[MACE-MPA-0+D3(BJ) (machine-learned potential)] CdSn5O6 (Cm): G_VRH = 16.56 GPa, Hill-averaged Young's modulus = 44.71 GPa, Poisson's ratio νH in the Hill approximation = 0.350, longitudinal sound velocity vl (polycrystalline) = 3.411 km s⁻¹, polycrystalline shear wave velocity = 1.639 km s⁻¹, Debye characteristic temperature from elastic data = 209.3 K
[MACE-MPA-0+D3(BJ) (machine-learned potential)] LiCuAg6O4 (C2): G_VRH = 20.13 GPa, Hill-averaged Young's modulus = 56.24 GPa, Poisson's ratio νH in the Hill approximation = 0.397, longitudinal sound velocity vl (polycrystalline) = 3.920 km s⁻¹, polycrystalline shear wave velocity = 1.618 km s⁻¹, Debye characteristic temperature from elastic data = 225.8 K
[PET-OMat-S (machine-learned potential)] GaIn5N6 (P-6m2): G_VRH = 54.83 GPa, Hill-averaged Young's modulus = 143.8 GPa, C11 = 209.1 GPa, C12 = 124.4 GPa, C13 = 85.75 GPa, C33 = 158.8 GPa
[PET-OMat-S (machine-learned potential)] In3BP4 (P-43m): G_VRH = 39.47 GPa, Hill-averaged Young's modulus = 100.5 GPa, C11 = 111.1 GPa, C12 = 55.28 GPa, C44 = 49.80 GPa, Poisson's ratio νH in the Hill approximation = 0.273